Calculated properties

## YFe2Si2 (No. 139)
r2SCAN results
on-site magnetic moment m_Fe: 2.60 μ_B
on-site magnetic moment m_Si: -0.06 μ_B

## FePt2Cu3 (No. 70)
r2SCAN results
on-site magnetic moment m_Fe: 3.28 μ_B
on-site magnetic moment m_Pt: 0.18 μ_B